Computed values

Formula & Symmetry & Functional & Result \\
\hline
UMgBa$_3$S$_6$ & #167 & r2SCAN+rVV10 shifted to the HSE06 gap & refractive index at long wavelengths 2.23; electronic permittivity 4.95; refractive index at 589 nm 2.32; birefringence at long wavelengths 0.091; birefringence at 589 nm 0.115; onset of direct absorption at 1 per μm 2.59 eV \\
Sm$_2$LaRb$_3$S$_6$ & #12 & r2SCAN+rVV10 shifted to the HSE06 gap & refractive index at long wavelengths 2.15; electronic permittivity 4.61; refractive index at 589 nm 2.25; birefringence at long wavelengths 0.101; birefringence at 589 nm 0.127; Abbe number 14 \\
GaIn$_2$As$_3$ & #119 & r2SCAN+rVV10 shifted to the HSE06 gap & refractive index at long wavelengths 3.43; electronic permittivity 11.7; refractive index at 589 nm 3.92; birefringence at long wavelengths 0.029; birefringence at 589 nm 0.011; onset of direct absorption at 1 per μm 0.69 eV \\
C$_{12}$H$_{12}$BF$_2$N$_3$O & #2 & r2SCAN+rVV10 shifted to the HSE06 gap & refractive index at long wavelengths 1.81; electronic permittivity 3.29; refractive index at 589 nm 1.91; birefringence at long wavelengths 0.544; birefringence at 589 nm 0.700; Abbe number 10 \\